BaInSrZn₆ (space group P3̄m1, no. 164), P3̄m1 site ordering, fraction of unlike pairs = 100%
functional: PET-OMat-S (machine-learned potential)
average volume per atom: 23.0 Å³/atom

Co₄PSi₃Y₂ (space group P4mm, no. 99), uniaxial [110] strain of -1%
functional: PET-OMat-S (machine-learned potential)
average volume per atom: 14.3 Å³/atom

Cd₂MgTe₄Zn (space group Pmm2, no. 25)
functional: HSE
average volume per atom: 33.2 Å³/atom

Cl₂CrF₄La (space group I4/mmm, no. 139), antiferromagnetic order between adjacent (101) planes
functional: GGA-PBEsol
average volume per atom: 22.4 Å³/atom